FrLa₂CuS₄ (francium lanthanum copper sulfide) [Cmcm, no. 63] by r2SCAN+rVV10 → formation energy relative to the convex hull 0.0 meV atom⁻¹, calculated density 5.27 g/cm^3, ΔHf (incl. SOC) -1.943 eV/atom